Calculated properties

RPBE run on WUC2 (Pnma), (111) face finished: energy of hydrogen adsorption with the revised Perdew–Burke–Ernzerhof (RPBE) functional = -0.54 eV
linear response in PBEsol run on TaSeBr (C2/m) finished: EPC constant λ = 0.76
the study of a defect in DD-RSH-CAM (with r2SCAN's lattice and size correction) run on PbSb2O6-type strontium metaantimonate, H in an interstitial position finished: H⁺ interstitial formation energy for EF at the top of the valence band (DD-RSH-CAM, chemical potential set by H2 gas) = -4.05 eV
r2SCAN meta-GGA run on Ta6Na2C7 (P-3m1) finished: magnetic moment per atom = 0.0 Bohr magnetons per atom
r2SCAN+rVV10 run on TiBe3 (R-3m) finished: max. atomic moment = 0.76 Bohr magnetons, μ0M = 0.26 T, absolute DOS spin polarization at EF = 18 %, energy of the lowest non-ferromagnetic order relative to the ferromagnetic state = 13 meV per magnetic atom
HSE06+D3 run on CuLiK2Te2 (P-4m2) finished: cell volume per atom = 26 Å³ per atom
r2SCAN meta-GGA run on SnHf2O6 (Pbcn) finished: ΔHf = -3.1 eV atom⁻¹
r2SCAN meta-GGA run on dimolybdenum phosphide (Pnnm) finished: bulk modulus = 246 GPa
the study of adsorption in BEEF-vdW (on RPBE's structures) run on ScTa2C3 (R3m), (10-17) surface finished: standard deviation of the hydrogen adsorption energy over the BEEF-vdW ensemble = 0.10 eV
r2SCAN meta-GGA run on ThPt2In (P63/mmc) finished: crystal density = 14.21 g/cm3, ΔE vs. competing phases = 1 meV/atom, cohesive energy per atom = 6.01 eV atom⁻¹, DOS at the Fermi level = 0.69 per eV per atom
r2SCAN meta-GGA run on Hg2OsReHf3 (Cmcm) finished: magnetic moment per atom = 0.0 Bohr magnetons per atom
derived from HSE06, and from the study of self-trapping (r2SCAN+rVV10, with the carrier's self-interaction removed), with any spin-orbit correction run on H6O13N4 (P2_1) finished: calculated conduction band minimum relative to the small hole polaron level, with any spin-orbit correction to Eg = 1.56 eV
r2SCAN meta-GGA run on InCu3 (P6_3/mmc) finished: crystal density = 9.16 g/cm3, ΔE vs. competing phases = 21 meV/atom, cohesive energy per atom = 3.53 eV atom⁻¹, DOS at the Fermi level = 0.32 per eV per atom
r2SCAN+rVV10 run on Hg2(S3)(SO4) (P21/m) finished: calculated band gap Eg = 1.1 eV
r2SCAN meta-GGA run on CsAs2S3 (Pmmn) finished: bulk modulus = 8 GPa
r2SCAN+rVV10 run on MgZn2O3 (Cmc21) finished: ΔHf = -2.1 eV atom⁻¹
r2SCAN+rVV10 run on AlIn2Na3Te6 (I-42d), (103) face finished: γ_surf = 0.4 J m-2
r2SCAN meta-GGA run on Ni12TaGe3 (P4/mmm) finished: magnetic moment per atom = 0.0 Bohr magnetons per atom
r2SCAN meta-GGA run on NpTl2O4 (I4/mmm) finished: max. atomic moment = 0.91 Bohr magnetons, μ0M = 0.00 T, energy of the lowest non-ferromagnetic order relative to the ferromagnetic state = -11 meV per magnetic atom
HSE06 hybrid DFT run on LiRbO2 (P2_1/c) finished: calculated band gap Eg = 4.3 eV
r2SCAN+rVV10 run on BiSb3S6 (P21/m) finished: static dielectric constant for point-charge screening = 89.5
DFT-LDA run on Pd29Se4 (P4mm) finished: cell volume per atom = 16 Å³ per atom
r2SCAN+rVV10 run on CsSc10Te12 (P2/m) finished: surface energy γ of the lowest-energy face in its most stable termination = 0.23 J m-2, work function ϕ of the energetically favoured termination of the easiest-to-form crystal face = 1.17 eV
r2SCAN meta-GGA run on In2Tl2PtPd3Ba2 (Pm), (100) face finished: γ_surf = 0.7 J m-2